DFT results

Formula	Space group	System	Theory	Remark	Result
amorphous multicomponent oxide with In, Ga and Zn cations in a mole ratio of 1:1:2	-	O atom (bonded to 1 Ga and 2 Zn; 3.86 Å from the defect) at an O vacancy holding two H (charge +2; as one H on metal and a hydroxyl; the missing O was bonded to 2 In and 2 Zn; nearest metals Zn at 1.8 Å, In at 2.1 Å, In at 2.4 Å, Zn at 3.0 Å and Ga at 3.4 Å)	r²SCAN	not checked against measurements; a learned potential made the glass; without the cell's charged background, about 0.2 eV higher per unit of positive charge; with the core hole its sign may differ	initial-state O 1s binding energy relative to the average for oxygen in the defect-free film -0.29 eV; initial-state O 1s core-level shift (CLS) from the same atom's binding energy in the pristine structure 0.12 eV
isolated MgO(110) slab of 10 cation planes built from the B1 (Fm-3m) phase	-	2×2 cell, with 1 × (3 O replaced by 2 N) on each face per 50 Å² cell	r2SCAN+rVV10	not checked against measurements	mean bond length of N bound to 6 cations (inside the film) 2.11 Å; mean Bader charge of N bound to 6 cations (inside the film) -2.33 e
NbN (niobium nitride)	P-6m2, no. 187	interstitial aluminum diffusion	r²SCAN	-	Bader charge of Al in the lowest-energy configuration 1.66 e; Al magnetic moment in the lowest-energy configuration 0.0 Bohr magnetons; ground-state relaxation volume 15.4 Å^3; nearest aluminum-nitrogen separation in the lowest-energy state 1.80 Å
bare TiN(100) slab	-	inhibitor layer of acetylacetone (enol) (bound by Hacac → C5H7O2* + ½ H2), in-plane cell area 1.78 nm²	rev-vdW-DF2//r2SCAN+rVV10	r2SCAN+rVV10 missed its lab check on layers' densities and losses; its electronic state is in doubt	saturated surface coverage, with filling stopped when sites run out or the energy gain per further molecule is more than 1.5 eV below that of the first 3.4 molecules per nm²
the sublimation 1/2 Ga2(C5H10N)2H4(s) → GaC5H12N(g) (C5H10N has SMILES C1CC[N-]CC1)	-	molecular crystal, space group P21/c, 2 formula units per primitive cell	r2SCAN+rVV10//rev-vdW-DF2	the same calculation in rev-vdW-DF2 missed its lab check on differences between like compounds	static sublimation energy without vibrational contributions 156.4 kJ mol⁻¹; enthalpy of sublimation at 298 K 150.4 kJ mol⁻¹
Cl_O in amorphous In-Ga-Zn-O (In:Ga:Zn = 2:1:1)	-	O site with Ga–O = 1.84 Å, Zn–O = 1.86 Å and In–O = 2.14 Å before defect formation	HISS	a learned potential made the glass; not checked against measurements; one site in one model; includes a lasting rearrangement of the glass	(+/-) thermodynamic transition level below the conduction band edge -0.43 eV
the reaction Mo(C6H6)2(g) → Mo(s) + 2 C6H6(g)	-	-	ωB97M(2) with measured sublimation enthalpies	the same calculation in ωB97M-V missed its lab check	298 K reaction enthalpy -1.28 eV
monoclinic HfO2	P21/c	interstitial N, charge +2, spin 1/2, about C1 symmetry, nucleus: N with 2 O at 1.35 to 1.36 Å and 4 Hf at 2.40 to 2.93 Å, part of the defect and with the most spin	DD-PBE0 on HSE06 geometries	-	isotropic hyperfine parameter A$_{iso}$ of ¹⁴N 42.6 MHz; b(¹⁴N) in A∥ = a + 2b 42.5 MHz; e²Qq/h (¹⁴N) 5.16 MHz; Voronoi atomic spin population ρ 0.671 electrons
SiCl$_2$/TiSi$_2$(021) adsorption system (C49 phase, Si outermost layer, axes ordered a < c < b)	-	-	rev-vdW-DF2	-	shortest adsorbate-surface Si-Si bond length 2.39 Å; length of the longest Cl-Si bond within the adsorbed species 2.10 Å
HfRhGe	P-62m	r2SCAN structure	LAK	-	mean Fermi velocity v$_F$ 3.31 ×10⁵ m/s
CH3C(CH2)OH adsorbed on Ru(10-15)	-	-	detailed balance with unit sticking on r2SCAN+rVV10//rev-vdW-DF2	the same calculation in rev-vdW-DF2 missed its lab check on binding energies	log10(k$_{des}$/s⁻¹) at 200 °C -5.6; log10(k$_{des}$/s⁻¹) at 300 °C -1.6; log10(k$_{des}$/s⁻¹) at 400 °C 1.2
Mn atom dissolved interstitially in amorphous SiO$_2$	-	q = 0, ensemble mean over amorphous models, lowest-energy site in each	r²SCAN	this method missed its lab check; a learned potential made the glass	minimum interatomic distance to Mn 1.88 Å
adatom-bearing Rh(111)	-	reaction Rh* + Hhfac(g) → Rh(hfac)(g) + 0.5 H2(g) at the added Rh atom (originally bonded to 3 Rh), 1.55 nm² slab cell	RPBE//r2SCAN+rVV10	not checked against measurements; a structure isn't fully relaxed; another spin state is close in energy; its electronic state is in doubt; r2SCAN+rVV10's magnetism here may be an artefact	overall reaction energy, normalized per atom removed 1.97 eV
hexagonal La2O3	P-3m1	Er on La's site	HSE06	-	Er–O nearest-neighbour bond length for charge +2 2.17 Å; displacement of Er from the lattice site in charge state +2 0.35 Å; Er–O nearest-neighbour bond length for charge 0 2.22 Å; displacement of Er from the lattice site in charge state 0 0.12 Å; Er–O nearest-neighbour bond length for charge -1 2.20 Å; displacement of Er from the lattice site in charge state -1 0.12 Å
the gas-phase dissociation ZrOCl → ZrCl + O	-	-	PBE0-D3(BJ)//ωB97X-D3(BJ)	not checked against measurements; a ground state's spin is unsure	D_0 7.63 eV
bare W(110) surface	-	reaction [C2H5O]* + HfCl4 → Cl* + [C2H5O]HfCl3 at a full inhibitor layer of ethanol (bound by EtOH → C2H5O* + ½ H2; 6.7 per nm²), less one molecule per cell,, surface cell area 1.48 nm², p = 10 Pa	transition-state theory on optB88-vdW//r2SCAN+rVV10	not checked against measurements; from a constrained structure, not a true saddle; the reference layer relaxed to a lower form; the top may be a constrained point on the way into the layer; with estimated vibrations	log10[k(250 °C)/s⁻¹] for the adsorbed precursor state reacting 1.0
gas-phase dissociative electron attachment e⁻ + Hf(OEt)2 → Hf(OEt) + OEt⁻	-	-	B2GP-PLYP-D3(BJ)//ωB97X-D3(BJ)	not checked against measurements	reaction threshold energy from thermochemistry at 0 K 3.69 eV
amorphous Ga-Zn oxide (Ga:Zn = 5:1)	-	O atom (bonded to 2 Ga and 1 Zn; 2.77 Å from the defect) at an O vacancy (charge +2; the missing O was bonded to 3 Ga; nearest metals Ga at 2.3 Å, Ga at 2.3 Å, Ga at 2.6 Å, Ga at 2.8 Å and Ga at 3.5 Å)	r²SCAN	not checked against measurements; a learned potential made the glass; without the cell's charged background, about 0.2 eV higher per unit of positive charge; with the core hole its sign may differ	initial-state O 1s binding energy relative to the average for oxygen in the defect-free film -0.18 eV; initial-state O 1s core-level shift (CLS) from the same atom's binding energy in the pristine structure -0.07 eV
gaseous Lu(OH)2⁻	-	singlet, anion of: dihydroxolutetium	ωB97X-D3(BJ)	-	r(Lu-O) (center to ligand) 2.012 Å; O–Lu–O interatomic angle 122 deg
gas-phase ion-pair formation e⁻ + Ru(allyl)Br(CO)2 → Ru(allyl)Br(CO)⁻ + CO⁺ + e⁻	-	-	ωB97M-V//ωB97X-D3(BJ)	not checked against measurements	reaction threshold energy from thermochemistry at 0 K 13.52 eV
Er_Li defect at the (11-20) 180° domain wall in R3c LiNbO$_3$	-	Y-type wall, q = +2, defect at (0.25, 0.25, 0.25) in the rhombohedral cell of the paraelectric parent, 82 Å² of wall per defect	PBEsol on r2SCAN+rVV10 geometries	not checked against measurements; uncorrected for its images' field, which can attract the wall	domain-wall binding energy of the defect (positive = bound) 0.020 eV; abs(ΔE) between the two domains 0.001 eV
vacuum-separated ZrO$_2$ (101) slab containing 5 cation planes and constructed from the tetragonal structure (space group P42/nmc)	-	indexed using lattice parameters 3.6, 3.6 and 5.2 Å, applied biaxial strain of -1.5%, nothing adsorbed	r2SCAN+rVV10	not checked against measurements; the k-mesh can miss a band edge	bulk-referenced electron affinity (average of the two surfaces) 3.09 eV
lithium- and titanium-codoped wurtzite GaN, with 12.5% and 25% of cation sites occupied, respectively	-	σ = 0, single SQS configuration, Ga$_{30}$Ti$_{12}$Li$_6$N$_{48}$	r2SCAN+rVV10	this method missed its lab check	ε∞ (E ⊥ c) 6.09; electronic contribution-only relative permittivity ε$_∞$,33, 3 ∥ c 6.45
gas-phase reaction TiCpH3 → TiCpH2 + H	-	-	a collision-limit estimate on r2SCAN-D4//PBE0-D3(BJ)	not checked against measurements	common logarithm of an upper bound on the high-pressure-limit rate constant in s⁻¹ at 200 °C -9.3; common logarithm of an upper bound on the high-pressure-limit rate constant in s⁻¹ at 300 °C -4.5; common logarithm of an upper bound on the high-pressure-limit rate constant in s⁻¹ at 400 °C -1.2
bare Co(0001)	-	reaction Ru(tmm)(CO)3 → Ru(tmm)(CO)2* + CO* (Ru(tmm)(CO)3 = tricarbonyl(trimethylenemethane)ruthenium) at a full inhibitor layer of (dimethylamino)trimethylsilane (bound by SiMe3(NMe2) → SiC5H14N* + ½ H2; 2.0 per nm²), less one molecule per cell,, 1.47 nm² cell, gas at 10 Pa	transition-state theory on rev-vdW-DF2//r2SCAN+rVV10	not checked against measurements; from a constrained structure, not a true saddle; with estimated vibrations	log10[k(250 °C)/s⁻¹] for the adsorbed precursor state reacting 9.9
InGaZnO$_4$ in a low-density amorphous state at 4.75 g/cm³	-	In atom (bonded to 4 O; to 5 O without the defect; 2.42 Å from the defect) at an O vacancy (charge +2; the missing O was bonded to 1 In, 1 Ga and 1 Zn; nearest metals In at 2.4 Å, Zn at 2.5 Å, Ga at 3.0 Å, Ga at 3.4 Å and Zn at 3.8 Å)	r²SCAN	such values missed their lab check, which had only other elements; a learned potential made the glass; includes a lasting rearrangement of the glass	¹¹⁵In quadrupole coupling C_Q (eQV_zz/h) 391 MHz; EFG tensor asymmetry 0.27
reaction MoBr(CO)$_2$(g) + e⁻ → MoBr(CO)⁺(g) + CO(g) + 2e⁻	-	-	ωB97M-V//ωB97X-D3(BJ)	not checked against measurements; a ground state's spin is unsure	reaction threshold energy from thermochemistry at 0 K 9.05 eV
diamond cubic silicon	-	vacancy-oxygen pair (Vac$_{\mathrm{Si}}$–O$_{\mathrm{i}}$), net spin moment: 0 μB for charge 0, 1 μB for charge -1	r²SCAN	such energies were too low in their lab check	E$_{abs}$ for electron photoemission to the conduction band from q = -1 (vertical) 0.26 eV; vertical luminescence energy for valence-band hole capture, initial defect charge -1 0.52 eV; vertical optical transition energy for hole ionization at q = 0 0.73 eV
W-substituted SnO$_2$ (P42/mnm, Sn-site dopant fraction x = 6.25%, N_W = 1.7×10²¹ cm⁻³)	-	periodic dopants in charge state q = 0, undoped lattice parameters from r2SCAN, w/o SOC	LAK on r2SCAN geometries	not checked against measurements; dopant states pin the Fermi level, so the carrier count is an estimate	total magnetization per dopant atom 1.71 Bohr magnetons; spin magnetic moment at the W site 1.31 Bohr magnetons; local magnetic moment on the neighbors of W -0.02 Bohr magnetons
TiHCl$_2$⁺ + Cl + 2e⁻ channel in electron ionization of gaseous TiHCl$_3$	-	-	PBE0-D3(BJ)//ωB97X-D3(BJ)	not checked against measurements; a ground state's spin is unsure	reaction threshold energy from thermochemistry at 0 K 12.81 eV
P42/nmc tetragonal HfO$_2$ containing 12.5% gallium and 12.5% tantalum on the metal sites	-	σ = 0, single SQS configuration, Hf$_{24}$Ga$_4$Ta$_4$O$_{64}$	r²SCAN	not checked against measurements; the tetragonal cell is distorted, and is tetragonal only on average; the cell is held, and may deform if free	ε$_∞$ (mean) 4.69
F–Fe pair (neutral atoms, isolated)	-	lowest unrestricted SCF solution located	scalar-relativistic MP2	unlike r2SCAN's	2M_S at R = 0.25 Å 3; 2M_S at R = 1.4 Å 5; 2M_S at R = 1.5 Å 5